Simulation summary

formula  symmetry  system  method  remark  result
Y2ScTiGe2  P4_2/mmc  -  DFT-r2SCAN  -  average volume per atom 22.3 Å³ per atom
LiZr3Cd3TlB4  P3m1  -  DFT-r2SCAN  -  crystallographic density Dx 7.45 g/cc; energy relative to competing phases 69 meV atom⁻¹; cohesive energy Ec 4.62 eV per atom; DOS(EF) 0.27 per eV per atom
SrSnF6  R-3  -  r2SCAN, averaged at 300 K, over all directions  -  ⟨mh*⟩ 23.78 mₑ
MoSnSb  P4/mbm  (110) surface  DFT-r2SCAN  on the second side of (110), nearest to Mo  energy barrier for dissociating gaseous H2 on the surface (r²SCAN) 0.16 eV; r2SCAN TS energy for H2 dissociation relative to the gas-phase molecule and clean surface 0.16 eV
Zr12O23  P1  -  G0W0 with spin-orbit coupling  -  computed bandgap 2.51 eV
Cr2HfO8  Cmcm  -  DFT-HSE06  -  computed bandgap 2.15 eV
CdGe3Se4  R3m  -  r2SCAN+rVV10  -  G-modulus 15 GPa; Young's modulus of elasticity 41 GPa
Al2SeO6  P4_2/mnm  F at an interstitial site  r2SCAN, against HSE06's band edges  -  donor ionization energy ΔED from the conduction band edge 1.33 eV; acceptor level position above Ev 2.16 eV; deepest defect energy level (above the VBM or below the CBM, whichever is closer) 1.33 eV
Sc5Hf3  P-6m2  -  DFT-PBEsol  -  net magnetization 0.00 μ_B/atom
zinc-blende BePo  F-43m  (110) surface, atoms: as cut  r2SCAN+rVV10  -  semilocal ionisation potential IP = E_vac − EV 4.71 eV; electron affinity (semilocal DFT) 2.83 eV
Ta16W16O87Te  R3m  -  DFT-HSE06  -  computed E_gap with SO coupling 2.02 eV
ZnAl2GeSb4  P-42m  -  r2SCAN+rVV10  -  E_f -0.11 eV per atom